DFT results

Within DFT (PBE), monoclinic PtPdF<sub>8</sub> (C2, no. 5) (ε_[100] = +0.5%, uniaxial) is found to have a longest distance from Pt to its first shell of neighbours of 2.041 Å and a mean transverse strain of -0.195 %. Within DFT (PBE), orthorhombic PtNi<sub>3</sub>Si<sub>4</sub> (Pmc2<sub>1</sub>, no. 26) (ε<sub>biax</sub> = +1.5% in the (001) plane) is found to have a longest distance from Pt to its first shell of neighbours of 2.845 Å and a strain normal to the (001) plane of -1.598 %. Within DFT (PBEsol), orthorhombic FeCoPt (Imm2, no. 44) is found to have a longest distance from Pt to its first shell of neighbours of 2.632 Å. monoclinic Pt<sub>3</sub>PdGeSi<sub>3</sub> (Pm, no. 6) (ε_[010] = +1%, uniaxial) was studied in r2SCAN meta-GGA, where its longest distance from Pt to its first shell of neighbours equals 3.021 Å and its mean transverse strain equals -0.345 %. Within PBE+D3(BJ), monoclinic HfPtS<sub>4</sub> (P2/m, no. 10) (ε<sub>biax</sub> = -0.75% in the (100) plane) is found to have a longest distance from Pt to its first shell of neighbours of 2.442 Å and a strain normal to the (100) plane of 0.655 %. Within DFT (PBE), orthorhombic PtNiSi<sub>2</sub> (Pmc2<sub>1</sub>, no. 26) is found to have a longest distance from Pt to its first shell of neighbours of 2.823 Å. Within DFT (PBEsol), orthorhombic ordered PtIn<sub>1.5</sub>Al<sub>0.5</sub> (Cmmm, no. 65) is found to have a longest distance from Pt to its first shell of neighbours of 2.859 Å. Within r2SCAN meta-GGA, orthorhombic WPt (Pmma, no. 51) is found to have a longest distance from Pt to its first shell of neighbours of 2.840 Å. Within DFT (PBEsol), monoclinic Pt<sub>3</sub>NiGeSi<sub>3</sub> (Pm, no. 6) (under 8 GPa pressure) is found to have a longest distance from Pt to its first shell of neighbours of 2.872 Å and a change in volume of -3.894 %. Within DFT (PBEsol), orthorhombic IrPt<sub>7</sub> (Cmmm, no. 65) is found to have a longest distance from Pt to its first shell of neighbours of 2.789 Å. orthorhombic MnCoPtNi (Pmmm, no. 47) was studied in DFT (PBEsol), where its longest distance from Pt to its first shell of neighbours equals 2.573 Å. orthorhombic PtNi<sub>5</sub> (Pmmm, no. 47) (ε_[001] = -1%, uniaxial) was studied in DFT (PBE), where its longest distance from Pt to its first shell of neighbours equals 2.603 Å and its mean transverse strain equals 0.337 %. Within DFT (PBE), Ti4PtSi3 (Pm) (+3% uniaxial strain along [001]) is found to have a longest distance from Pt to its first shell of neighbours of 2.870 Å and a mean transverse strain of -0.976 %. Within DFT (PBEsol), orthorhombic PtPdSi<sub>2</sub> (Pmn2<sub>1</sub>, no. 31) (ε_[100] = +0.5%, uniaxial) is found to have a longest distance from Pt to its first shell of neighbours of 2.891 Å and a mean transverse strain of -0.195 %. Within DFT (PBEsol), Fe2PtNi9 (Cmmm) is found to have a longest distance from Pt to its first shell of neighbours of 2.557 Å. orthorhombic FeCoPtNi (Pmmm, no. 47) (ε_[010] = -0.5%, uniaxial) was studied in DFT (PBEsol), where its longest distance from Pt to its first shell of neighbours equals 2.575 Å and its mean transverse strain equals 0.191 %. PtNiGeSi (Pm) (at 5 GPa) was studied in DFT (PBEsol), where its longest distance from Pt to its first shell of neighbours equals 2.890 Å and its change in volume equals -2.644 %. orthorhombic PtIrSi<sub>2</sub> (Pmn2<sub>1</sub>, no. 31) (ε<sub>biax</sub> = +1% in the (001) plane) was studied in DFT (PBEsol), where its longest distance from Pt to its first shell of neighbours equals 2.973 Å and its strain normal to the (001) plane equals -0.880 %. PtNi3Ti2Si2 (Pm) (-1.2% uniaxial strain along [001]) was studied in DFT (PBE), where its longest distance from Pt to its first shell of neighbours equals 2.865 Å and its mean transverse strain equals 0.514 %. monoclinic TiPtTe<sub>4</sub> (P2/m, no. 10) (under 4 GPa pressure) was studied in PBE+D3(BJ), where its longest distance from Pt to its first shell of neighbours equals 2.749 Å and its change in volume equals -6.338 %. Within DFT (PBEsol), monoclinic Ti<sub>3</sub>PtSi<sub>4</sub> (Pm, no. 6) (ε<sub>biax</sub> = +3% in the (001) plane) (remark: doubtful) is found to have a longest distance from Pt to its first shell of neighbours of 2.734 Å. orthorhombic FePtPdNi (Pmmm, no. 47) (ε<sub>biax</sub> = -4.5% in the (010) plane) was studied in DFT (PBEsol), where its longest distance from Pt to its first shell of neighbours equals 2.696 Å and its strain normal to the (010) plane equals 5.177 %. Within DFT (PBE), monoclinic ordered PtGe<sub>0.25</sub>Si<sub>0.75</sub> (Pm, no. 6) (ε<sub>biax</sub> = -1.2% in the (100) plane) is found to have a longest distance from Pt to its first shell of neighbours of 3.086 Å and a strain normal to the (100) plane of 1.368 %. Within DFT (PBEsol), monoclinic PdPtGeSi (Pm, no. 6) (ε<sub>biax</sub> = -2% in the (001) plane) is found to have a longest distance from Pt to its first shell of neighbours of 2.940 Å and a strain normal to the (001) plane of 2.194 %.